Calculated properties

Crystal; Space group; Functional; Result
Al5Zn3La2; Ibam, No. 72; r2SCAN; "G 50.5 GPa; tensile modulus 125 GPa; Poisson's ratio σ 0.23; density 5.03 g/cc; inverse volume compressibility 78.0 GPa; universal anisotropy index A^U 0.61"
LaAgO3; Pbcm; r2SCAN shifted to the HSE06 gap; "index of refraction along a at a wavelength of 589 nm 2.31; refractive index along the b axis at 589 nm 2.49; refractive index n in the crystallographic c direction at λ = 589 nm 2.84"
Bi4Y5Te; I4/m, No. 87; r2SCAN+rVV10; "G 38.1 GPa; tensile modulus 94.9 GPa; Poisson's ratio σ 0.25; density 7.61 g/cc; inverse volume compressibility 62.1 GPa; universal anisotropy index A^U 1.2"
C12H12Cl3N2Sb; P-1, No. 2; r2SCAN+rVV10; "elastic constant C45 -0.3 GPa; elastic constant C46 0.8 GPa; elastic constant C56 -0.4 GPa"
FeRb2Br4; P-1, No. 2; r2SCAN+U+rVV10; "distance to the convex hull 11 meV/atom; density 3.75 g/cc"
stibivanite (VSb2O5); C2/c, No. 15; r2SCAN+U; spacing between the uppermost valence band and the next one of like spin 0.00 eV
PdSiSb; P21/c, No. 14; r2SCAN; "plasma energy ħω_p 1.52 eV; root-mean-square Fermi velocity 5.09 ×10⁵ m/s; resistivity–mean free path product (ρλ) 116 ×10⁻¹⁶ Ω m²; minimum plasma energy ħω_p 1.45 eV; max. plasma freq. 1.62 eV; best-axis ρλ 98.5 ×10⁻¹⁶ Ω m²"
Fe5Si3; Cmmm, No. 65; r2SCAN; "3d-projected local density of states at the Fermi level per eV per iron atom 0.32; 3p-projected local density of states at the Fermi level per eV per silicon atom 0.048"
IrLaGe; Pnma, No. 62; r2SCAN; "Ge NQCC (absolute value) 23.5 MHz; highest ν_NQR(Ge) 3.78 MHz"
VAsO2; C2/m, No. 12; r2SCAN+U; density of states at the Fermi level 0.24 per eV per atom
NaZnAsO4·2H2O; P-1, No. 2; r2SCAN shifted to the HSE06 gap; "RI at 589 nm (vibration direction 39° from b) 1.61; refractive index at 589 nm for light polarized at 51° to a 1.62; refractive index at 589 nm for light polarized at 46° to a 1.65"
Ti2CaF10; C2, No. 5; r2SCAN shifted to the HSE06 gap; "refractive index n (λ → ∞) 1.50; optical permittivity ε_opt 2.24; n(589 nm) 1.51; Δn(λ → ∞) 0.112; optical birefringence at 589 nm 0.120; V_d 46"